Calculated properties

gas-phase dissociation BEt2Cl⁺ → BEtCl + C2H5⁺
functional: ωB97M-V//ωB97X-D3(BJ)
remark: not checked against measurements
energy of dissociation at 0 K: 2.73 eV

removal of one neutral fluorine atom from GaF₂Cl⁺ in vacuum to leave GaFCl⁺
functional: ωB97M-V//ωB97X-D3(BJ)
remark: not checked against measurements
energy of dissociation at 0 K: 1.54 eV

the gas-phase dissociation Ru(EtCp)Me(CO)2⁺ → Ru(EtCp)(CO)2 + CH3⁺
functional: ωB97M-V//ωB97X-D3(BJ)
remark: not checked against measurements
energy of dissociation at 0 K: 4.52 eV

gas-phase dissociation SnHEt2⁻ → SnHEt + C2H5⁻
functional: ωB97M-V//ωB97X-D3(BJ)
remark: not checked against measurements
energy of dissociation at 0 K: 3.44 eV

gas-phase dissociation TaCl4(OPh)⁻ → TaCl4 + OPh⁻
functional: ωB97M-V//ωB97X-D3(BJ)
remark: not checked against measurements
energy of dissociation at 0 K: 3.37 eV

the gas-phase dissociation RuCp(allyl)(CO)⁻ (rearranged) → Ru(allyl)(CO) + Cp⁻
functional: ωB97M-V//ωB97X-D3(BJ)
remark: not checked against measurements; the ion is at best metastable
energy of dissociation at 0 K: 2.40 eV

the gas-phase dissociation SnF2Cl⁻ → SnF2 + Cl⁻
functional: ωB97M-V//ωB97X-D3(BJ)
remark: not checked against measurements
energy of dissociation at 0 K: 2.10 eV

gas-phase dissociation CH2=CF⁺ → CH2C + F⁺, parent molecule: 1-fluorovinyl radical
functional: ωB97M-V//ωB97X-D3(BJ)
remark: not checked against measurements
energy of dissociation at 0 K: 12.59 eV

the gas-phase dissociation MoOCl(OH)⁺ → MoCl(OH) + O⁺
functional: ωB97M-V//ωB97X-D3(BJ)
remark: not checked against measurements
energy of dissociation at 0 K: 11.65 eV

gas-phase fragmentation [AuCl(N₂)]⁺ → [AuCl]⁺ + N₂
functional: ωB97M-V//ωB97X-D3(BJ)
remark: not checked against measurements
energy of dissociation at 0 K: 1.31 eV

the gas-phase dissociation Zr(CF3)(OMe)3⁺ (rearranged) → Zr(CF3)(OMe)2 + OCH3⁺ (rearranged)
functional: ωB97M-V//ωB97X-D3(BJ)
remark: not checked against measurements
energy of dissociation at 0 K: 3.43 eV

bond cleavage in gaseous WCl₃Br₂⁻ yielding WCl₃Br⁻ and a neutral Br atom
functional: ωB97M-V//ωB97X-D3(BJ)
remark: not checked against measurements; far from the other functionals
energy of dissociation at 0 K: 3.25 eV

gas-phase dissociation BMe3(NMe3)⁺ → BMe3 + NMe3⁺
functional: ωB97M-V//ωB97X-D3(BJ)
remark: not checked against measurements
energy of dissociation at 0 K: 0.25 eV

dissociation of ZnI⁺ into Zn and I⁺ in the gas phase
functional: ωB97M-V//ωB97X-D3(BJ)
remark: not checked against measurements
energy of dissociation at 0 K: 3.02 eV

the gas-phase dissociation SiHFCl⁻ → SiHF⁻ + Cl
functional: ωB97M-V//ωB97X-D3(BJ)
remark: not checked against measurements
energy of dissociation at 0 K: 4.81 eV

gas-phase dissociation GeHMe2Cl⁺ → GeHMe2 + Cl⁺
functional: ωB97M-V//ωB97X-D3(BJ)
remark: not checked against measurements
energy of dissociation at 0 K: 7.54 eV

the gas-phase dissociation Ge(O)Me⁺ → GeO + CH3⁺
functional: ωB97M-V//ωB97X-D3(BJ)
remark: not checked against measurements
energy of dissociation at 0 K: 2.21 eV

removal of one neutral iodine atom from SI₂⁺ in vacuum to leave SI⁺
functional: ωB97M-V//ωB97X-D3(BJ)
remark: not checked against measurements
energy of dissociation at 0 K: 1.83 eV

gas-phase dissociation GaCl(NMe3)⁻ → Ga(NMe3) + Cl⁻
functional: ωB97M-V//ωB97X-D3(BJ)
remark: not checked against measurements; more diffuse functions might bind the anion more; the ion is at best metastable; a dipole-bound anion wouldn't show in this basis
energy of dissociation at 0 K: 1.16 eV

the gas-phase dissociation Sc(SH)3⁻ → Sc(SH)2⁻ + SH
functional: ωB97M-V//ωB97X-D3(BJ)
remark: not checked against measurements
energy of dissociation at 0 K: 4.00 eV

gas-phase dissociation InMe2(NH2)⁻ → InMe2 + NH2⁻
functional: ωB97M-V//ωB97X-D3(BJ)
remark: not checked against measurements
energy of dissociation at 0 K: 2.80 eV

[CHF₂CH₂]⁻ (loose complex) → H⁻ + CHF₂CH in the gas phase, parent molecule: 2,2-difluoroethyl radical
functional: ωB97M-V//ωB97X-D3(BJ)
remark: not checked against measurements
energy of dissociation at 0 K: 5.86 eV

removal of one neutral fluorine atom from CF₃CO⁺ in vacuum to leave CF₂CO⁺, parent molecule: trifluoroacetyl radical
functional: ωB97M-V//ωB97X-D3(BJ)
remark: not checked against measurements
energy of dissociation at 0 K: 4.58 eV

gas-phase dissociation CuCl(SMe2)⁺ → CuCl + Me2S⁺
functional: ωB97M-V//ωB97X-D3(BJ)
remark: not checked against measurements; the double hybrid and the other functionals disagree
energy of dissociation at 0 K: 1.45 eV

gas-phase dissociation SnH3(vinyl)⁺ (rearranged) → SnH2(vinyl) + H⁺
functional: ωB97M-V//ωB97X-D3(BJ)
remark: not checked against measurements
energy of dissociation at 0 K: 8.92 eV

cleavage of free CuI₂⁺ into CuI and I with the charge retained on the I fragment
functional: ωB97M-V//ωB97X-D3(BJ)
remark: not checked against measurements; the double hybrid and the other functionals disagree; includes a large, rough spin-orbit shift; a ground state's spin is unsure
energy of dissociation at 0 K: 3.15 eV

gas-phase dissociation HNsBu2⁺ → CH3CHNHCH(CH3)CH2CH3⁺ + C2H5, parent molecule: di-sec-butylamine
functional: ωB97M-V//ωB97X-D3(BJ)
remark: not checked against measurements
energy of dissociation at 0 K: 0.77 eV

removal of one neutral chlorine atom from SnClBr₂⁺ in vacuum to leave SnBr₂⁺
functional: ωB97M-V//ωB97X-D3(BJ)
remark: not checked against measurements
energy of dissociation at 0 K: 3.05 eV

the gas-phase dissociation NbO(NH2)3⁺ → NbO(NH2)2 + NH2⁺
functional: ωB97M-V//ωB97X-D3(BJ)
remark: not checked against measurements
energy of dissociation at 0 K: 6.32 eV

gas-phase dissociation P(OMe)2⁻ → P(OMe) + OCH3⁻
functional: ωB97M-V//ωB97X-D3(BJ)
remark: not checked against measurements
energy of dissociation at 0 K: 2.75 eV

H⁺ loss from the rearranged gas-phase AlH(CF₃)⁺ ion to give Al(CF₃)
functional: ωB97M-V//ωB97X-D3(BJ)
remark: not checked against measurements
energy of dissociation at 0 K: 9.13 eV

the gas-phase dissociation YCl2(NHMe)⁻ → YCl(NHMe)⁻ + Cl
functional: ωB97M-V//ωB97X-D3(BJ)
remark: not checked against measurements
energy of dissociation at 0 K: 5.27 eV